Simulation summary

Q: What does r2SCAN+rVV10 give for the reaction Si-Si + HCl → Si-Cl + H-Si of one molecule with one Si-Si bond in SiOₓ glass (x = 1.75, simulated as Si₄₀O₇₀) (single reaction site chosen for low E_TS, 2.35 Å bond, first shell of attacked Si: 3 O and 1 Si, of leaving Si: 3 O and 1 Si, θ at the leaving atom = 105°, 112° and 116° relative to the bond) (remark: the glass is a bond-switching model; other bonds change too)?
A: The zero-point correction to the transition-state energy (relative to the free gas and the empty glass) is 0.01 eV.

Q: What does LAK ΔSCF on r2SCAN geometries give for an O atom (neighbours Ga at 1.86 Å (which has 5 O), Ga at 1.87 Å (4 O), Ga at 1.94 Å (4 O)) in Ga-Zn-O in the amorphous phase (Ga:Zn at. ratio 2:1) (pristine structure from quench run 3) (remark: not checked against measurements; a learned potential made the glass)?
A: The core-level O 1s binding-energy shift (relative to its element's mean in the defect-free film) is 0.46 eV.

Q: What does transition-state theory on r2SCAN+rVV10 give for an individual Ni atom on the (0001) surface of Re (remark: this method missed its lab check on barriers)?
A: The rate per path of hopping in the easiest direction (25 °C) is 9.9e+06 s⁻¹, the rate per path of hopping in the easiest direction (100 °C) is 1.3e+08 s⁻¹, the rate per path of hopping in the easiest direction (250 °C) is 2.6e+09 s⁻¹ and the rate per path of hopping in the easiest direction (400 °C) is 1.4e+10 s⁻¹.

Task: estimate the DFT-PBEsol result for the band of the symmetric Si-C stretch of CH3 bonded to Si (one mode per cell) at the reacting site after the step O-H* + SiMe3(NMe2) → O-SiMe3* + HNMe2 on alpha-cristobalite SiO₂(101) with mixed OSiMe3/OH termination (2.4 and 2.4 groups/nm², respectively) (cell area 1.6 nm²) (remark: one of several forms of this termination; the product may have lower forms).
Answer: mean length of the stretching bonds 1.867 Å

Q: What does PBEsol on r2SCAN geometries give for Mn migration by the vacancy mechanism in TaB2 [P6/mmm] (on Ta's site, paired with a vacancy of Ta) (remark: the same calculation in r2SCAN missed its lab check; an upper bound)?
A: The activation energy of diffusion at a fixed vacancy concentration is 5.24 eV.

Q: What does DD-r2SCAN give for the H interstitial next to the H interstitial in beta-trisilicon tetranitride [No. 176] (overall spin moment 0 μB when the defect charge is +2, 1 μB when it is +1) (remark: one charge is never the lowest (negative U); the pair isn't bound at some charges; such values missed their lab check)?
A: The relaxation energy (charge +2, from the geometry of charge +1) is 4.55 eV.

Q: What does ωB97M-V/SMD//B3LYP-D4 give for the aqueous oxidation of the Si-Si bond of SiF₃-SiH₃ (a silicon cluster model) by H₂O₂ with F⁻ (stepwise oxidation mechanism, with 3 additional explicit waters, etchant as a preformed complex at 1 M) (remark: this method missed its lab check; the change with temperature is unreliable)?
A: The Gibbs energy barrier at 80 °C (largest rise from the reactants or any minimum reached first) is 64.9 kJ/mol and the log10 of the Eyring rate per bond in s⁻¹ (80 °C, 1 mol/L of preassociated etchant) is 3.3.

Q: What does ωB97X-D3(BJ) give for the reactant complex of the gas-phase protolysis Ti(OH)3I + H2O → Ti(OH)4 + HI (singlet)?
A: The H-I distance (bond that the reaction forms) is 2.77 Å and the H-I Mayer bond order (bond that the reaction forms) is 0.04.

Task: estimate the DFT (r2SCAN) result for Si-site Cl at the commensurate MoSi₂(110)/TaN(0001) heterointerface, with tetragonal MoSi₂ and N-terminated TaN of WC type (solute on the most open Si site, one per 0.71 nm², 4:9 cell match, 0.1° rotation, TaN strain 2.8% and 2.5%) (remark: not checked against measurements; an idealized interface, with no sites tried inside the TaN).
Answer: segregation energy from a substitutional site in bulk MoSi2 (negative if bound) -2.92 eV

Q: What does G0W0@ωB97X-D3(BJ)//ωB97X-D3(BJ) give for gaseous ClF4 (name: chlorine tetrafluoride) (remark: not checked against measurements)?
A: The binding energy of occupied level 1 (counted from the highest, with levels of like energy grouped) is 12.8 eV, the binding energy of occupied level 2 (counted from the highest, with levels of like energy grouped) is 14.0 eV, the binding energy of occupied level 3 (counted from the highest, with levels of like energy grouped) is 15.0 eV, the binding energy of occupied level 4 (counted from the highest, with levels of like energy grouped) is 15.3 eV, the binding energy of occupied level 5 (counted from the highest, with levels of like energy grouped) is 15.7 eV and the binding energy of occupied level 6 (counted from the highest, with levels of like energy grouped) is 16.1 eV.

Q: What does optB88-vdW//rev-vdW-DF2 give for the reaction Al(N(CH3)2)2* → Al(N(CH3)2)* + N(CH3)2* on Al-terminated D023-ZrAl3(110) (remark: the same calculation in rev-vdW-DF2 missed its lab check)?
A: The activation barrier from the adsorbed reactant is 0.87 eV.

Task: estimate the HSE06-D3(BJ)//r2SCAN+rVV10 with a ωB97M-V cluster correction result for the etch step I(g) → I (on its neighbour Si), with the surface's Si-Si (the named bond) parted, and Si-H formed (the first reaction of I• near the Si-Si dimer bond of (*Si)2(*SiH)SiI) on Si(100)-(2×1):H with one H on each dimer atom (1.18 nm² surface cell) (remark: r2SCAN+rVV10 missed its lab check on barriers; a barrierless path may exist; another bond may react more easily; semilocal DFT tends to lower or remove radicals' barriers; the etchant has already bound at the start; the saddle covers only part of the step; the saddle may be that of another motion).
Answer: reverse barrier 0.26 eV

Task: estimate the hybrid DFT (HSE06) result for Tc on Ga's site in InGaZnO4 [P2/m] (Ga and Zn ordered in rows, charge 0, spin 2, about Cs symmetry, nucleus: In with 6 O at 2.15 to 2.29 Å, 3.77 Å from the atom with the most spin) (remark: the isotropic part lacks core polarization).
Answer: isotropic ¹¹⁵In hyperfine coupling a 9.83 MHz and axial ¹¹⁵In hyperfine coupling b (A∥ = a + 2b) 0.72 MHz

Task: estimate the rev-vdW-DF2 result for an ordered monolayer of the aminosilane C12H29NSi (O-H* + R-SiMe2(NMe2) → O-SiMe2R* + HNMe2, R = octyl) on hydroxylated wurtzite ZnO(0001), with 5.6 bridging OH per nm² (1-molecule cell, 2.77 molecules/nm²) (remark: the polar slab has an unscreened field).
Answer: number of gauche bonds in the tails 0 per cell, mean number of bonds to the surface 1 per molecule and bond length from the molecule's Si to the surface's O 1.65 Å

Q: What does HSE06 ΔSCF on r2SCAN+rVV10 geometries give for a surface Hf atom (bonded to 3 O and 3 F, and to As of the adsorbate; 2.7 Å below the adsorbate-free surface's top heavy atom) beside intact adsorbed AsH3 on amorphous HfO₂ bearing 6.7 fluorine atoms per square nanometer (surface concentration Γ = 0.84 nm⁻²) (remark: its lab check passed, but had no case like this; one small patch, and a learned potential made the glass; the surface is metastable, as it has a lower form; a bond of the surface opens; less sure for a transition metal in a compound)?
A: The core-level Hf 4f7/2 binding-energy shift (relative to the substrate's own line) is 0.63 eV.

Task: estimate the HSE06 (partly with r2SCAN force constants) + T-matrix result for a Sr-on-Al substitution in sapphire (aluminum(III) oxide) (charge state -1, Sr relaxed off-center) (remark: not checked against measurements; the defect's scattering is probably a little low; a charged defect's resonance can depend on the cell's size).
Answer: lowest resonant phonon-scattering frequency (sharp or broad, from the scattering phase shifts) 3.7 THz

Task: estimate the optB88-vdW on rev-vdW-DF2 geometries result for an ordered monolayer of the carboxylic acid C12H25NO2 (R-COOH → RCOO* + ½ H2, R = 11-aminoundecyl) on bare Ag(111) (5.56 molecules per nm², 2 per cell) (remark: this kind of calculation missed its lab check; such changes were mostly too negative; noisy by about 0.05 eV).
Answer: change in work function on coating -0.68 eV

Task: estimate the HSE06 ΔSCF on r2SCAN geometries result for a Zn atom (with a share of the trapped electrons; neighbours O at 2.01, 2.05 and 2.08 Å; nearest metal Zn at 2.44 Å; 4.5 Å from the defect) at interstitial H (charge -1; as a hydroxyl; nearest metals Zn at 2.3 Å, Zn at 2.5 Å, Zn at 2.5 Å, Zn at 2.6 Å and Zn at 2.9 Å) in amorphous In-Ga-Zn oxide (In:Ga:Zn = 1:1:4) (remark: not checked against measurements; a learned potential made the glass; metals trap two of the electrons, and in HSE06 such forms are almost never as stable as charge +1; includes a lasting rearrangement of the glass; without the cell's charged background, about 0.2 eV higher per unit of positive charge).
Answer: core-level Zn 2p binding-energy shift (relative to its element's mean in the defect-free film) 0.05 eV

Task: estimate the hybrid DFT (HSE06) result for interstitial H near the interface of HfO2/SiO2 on Si0.75Ge0.25(001) strained to Si (0.0 Å into the Si0.75Ge0.25 from interface 1, the upper (001) face of Si0.75Ge0.25 against SiO2, bonded to 1 Ge + 1 Si at charge +1, bonded to 1 Si at charge -1) (remark: one site in one model; this method missed its lab check; includes rebonding).
Answer: vertical level above valence band of Si0.75Ge0.25 (charge 0 to -1) 1.19 eV, relaxation energy after the vertical transition (charge 0 to -1) 0.49 eV and mass-weighted displacement ΔQ between the charge states (0/-1) 7.4 amu^½ Å

Task: estimate the r2SCAN+rVV10 result for one Ru adatom on strained Ti(0001) (ε_xx = ε_yy = +3%) (remark: not checked against measurements).
Answer: barrier for exchange with a surface atom 0.856 eV

Task: estimate the optB88-vdW//rev-vdW-DF2 result for the reaction Si2H6* → 2 SiH3* on Si-terminated CoSi2(111) precovered with 2.7 (Cp) per nm² (surface cell area 1.49 nm²) (remark: the same calculation in rev-vdW-DF2 missed its lab check on clean surfaces' barriers; the barrier may be far too high, as the path may not begin at the reactant's lowest pose; the layer rearranges into a higher form than its reference, and a lower one may exist; the search may have missed a lower arrangement of the layer).
Answer: activation barrier from the adsorbed reactant 1.33 eV, reverse activation barrier from the separately adsorbed products 2.41 eV and energy of the transition state relative to the gas-phase reactant 0.84 eV

Task: estimate the hybrid DFT (HSE06) result for an O vacancy near the o-Hf₀.₅Zr₀.₅O₂(100)/a-Al₂O₃ interface (a-Al₂O₃ side, 2.9 Å from interface 2, site with 3 Al nearest neighbors) (remark: one site in one model; the glass itself may hold the carrier; a lower structure may be missing; this method missed its lab check; includes rebonding).
Answer: mass-weighted displacement ΔQ between the charge states (+2/0) 15.7 amu^½ Å

Q: What does LAK ΔSCF on r2SCAN geometries give for an O atom (neighbours Ga at 1.83 Å (which has 4 O), Ga at 1.89 Å (5 O), Ga at 2.01 Å (6 O)) in am-Ga₂O₃ (pristine structure from quench run 6) (remark: not checked against measurements; a learned potential made the glass)?
A: The core-level O 1s binding-energy shift (relative to its element's mean in the defect-free film) is -0.04 eV.

Q: What does rev-vdW-DF2 give for the reaction cyclo[C(CH3)(NCH3)N(CH3)SiH2]* → SiH2C(CH3)(NCH3)2* on Ni/Si-terminated NiSi(010) (axes b < a < c) (remark: this method missed its lab check; a bond is so stretched that an adsorbate may be little more than its pieces; the barrier may be far too high, as the path may not begin at the reactant's lowest pose; only an estimate, as no saddle converged)?
A: The activation barrier from the adsorbed reactant is 0.34 eV.